{"formula": "fluorine substituting for oxygen in amorphous indium gallium zinc oxide (In:Ga:Zn = 2:1:1)", "case": "at the position of a host O atom formerly bound to In (2.02 Å), In (2.06 Å) and In (2.12 Å)", "xc": "DFT-HSE06", "remark": "a learned potential made the glass; not checked against measurements; one site in one model", "Fermi level, counted upwards from the conduction band minimum, at which the ion takes two electrons and parts into a neutral O vacancy and a distant ion (charge +1) [eV]": 0.56}